| compound | symmetry | case | theory | remark | ε(0) | expt. |
|---|---|---|---|---|---|---|
| ScRbTe2 | No. 194 | +1.6% biaxial strain in the (0001) plane, other dimensions held | DFT (PBEsol) | - | 17 | - |
| InNaCs2H6 | No. 225 | at 3 GPa | DFT (r2SCAN) | - | 8 | - |
| ZnSe | - | +3% uniaxial strain along [001] | DFT (r2SCAN) | - | 10 | unstrained ZnSe (F-43m): static permittivity 8.8 (extrapolated to 0 K, capacitance) |
| ZrCdF6 | No. 225 | - | DFT (PBEsol) | - | 6 | - |
| Al2S2Se | No. 44 | - | DFT (PBEsol) | doubtful | 9 | - |
| ZnHgMg2Te4 | No. 25 | +1.6% biaxial strain in the (100) plane | r2SCAN+D3(BJ) | doubtful | 11 | - |
| Zn3CdMgS5 | No. 160 | -2% biaxial strain in the (0001) plane | DFT (r2SCAN) | - | 8 | - |
| NbAlSr2O6 | No. 87 | +2.4% uniaxial strain along [110] | DFT (r2SCAN) | doubtful | 30 | unstrained SrAl0.5Nb0.5O3 (alloy, Fm-3m): static permittivity 19 (ceramic, microwave frequency, labelled O2, sintered at 1550 C) |
| AlInLi2Se2S2 | No. 5 | - | DFT (PBEsol) | - | 8 | - |
| ZnNa2SiTe4 | No. 82 | - | DFT (PBEsol) | - | 11 | - |
| Al2InP2As | No. 44 | - | DFT (PBEsol) | doubtful | 12 | - |
| CuPN2 | I-42d | -2.4% biaxial strain in the (110) plane | DFT (r2SCAN) | - | 10 | - |
| WPtBaO6 | No. 149 | - | DFT (PBEsol) | - | 14 | - |
| 2H-ScCuO2 | P63/mmc | - | PBEsol+U | - | 12 | - |
| La2YLuO6 | P-6m2 | - | r2SCAN+D3(BJ) | - | 13 | - |
| BeCN2 | No. 119 | - | DFT (PBEsol) | - | 7 | - |
| Ga3AlIn2N6 | No. 1 | - | DFT (PBEsol) | doubtful | 11 | - |
| BaZrO3 | P63/mmc | - | DFT (r2SCAN) | - | 43 | BaZrO3 (Pm-3m): static permittivity 40 (ceramic, at 7 GHz) |
| Mg3Zn2Te5 | I-4m2 | +2.25% uniaxial strain along [001], other dimensions held | DFT (PBEsol) | - | 10 | - |
| MgPtO3 | Cmcm | - | DFT (PBEsol) | - | 20 | - |
| ScInN2 | No. 122 | - | DFT (PBEsol) | - | 12 | - |
| TaLaBa2O6 | No. 12 | - | DFT (r2SCAN) | - | 38 | Ba(La0.5Ta0.5)O3 (alloy): static permittivity 37 (ceramic, microwave frequency) |
| ZnGa2GeN4 | Pm | - | DFT (PBEsol) | doubtful | 11 | - |
| wurtzite-kesterite ZnCu2SiS4 | - | - | DFT (PBEsol) | - | 10 | - |